Calculated properties

1. wurtzite zinc sulfide (P63mc, No. 186), temperature: 900, doping: 20: DFT-r2SCAN electron conductivity effective mass m*c (n = 10²⁰ cm⁻³, T = 900 K) 0.27 m_e, Nv*K* for electrons (n = 10²⁰ cm⁻³, T = 900 K) 0.8, (S²σ)_max for electron doping along the highest-PF axis (CRTA, τ = 10 fs, T = 900 K) 9.8 μW/(cm K²), transport effective mass of holes for p = 10²⁰ cm⁻³ at 900 K 1.18 m_e, p-type Fermi surface complexity factor Nv*K* at 10²⁰ cm⁻³ and 900 K 2.5, maximum p-type power factor along the best axis at 900 K (τ = 10 fs) 61.9 μW/(cm K²)
2. Zn2La (Imma, No. 74): DFT-r2SCAN calculated density 6.75 g cm⁻³, formation energy with respect to competing phases -47 meV atom⁻¹, cohesive energy 2.69 eV per atom, electronic DOS g(EF) 0.87 per eV per atom
3. Be2Os(CN)6 (Immm): DFT-r2SCAN magnetization M 0.00 μ_B/atom
4. GaCuGe2P4 (I-4, No. 82): r²SCAN+rVV10 low-frequency dielectric constant 14.1